Calculated properties

We ran r2SCAN+rVV10 on orthorhombic ZnMoTeO6 (No. 18) and found that its bulk modulus K is 71 GPa.

When rhombohedral Ti2Ta2AlC3 (No. 166) is calculated with DFT-r2SCAN, the bulk modulus K is 226 GPa.

When tetragonal CsLiTi2Ir11Sb2 (No. 123) is calculated with DFT-r2SCAN, the bulk modulus K is 104 GPa.

We ran DFT-r2SCAN on trigonal CsZr3Ta6N12 (No. 162) and found that its bulk modulus K is 102 GPa.